Q: What does r²SCAN give for nitrogen-site boron (BN) in w-aluminum nitride (remark: this charge state isn't settled)?
A: The Bader charge of the B atom (defect charge +4) is 0.76 e, the Bader charge of the B atom (defect charge +3) is 0.18 e, the Bader charge of the B atom (defect charge +1) is -1.80 e, the Bader charge of the B atom (defect charge 0) is -2.38 e, the Bader charge of the B atom (defect charge -1) is -2.95 e and the Bader charge of the B atom (defect charge -2) is -3.55 e.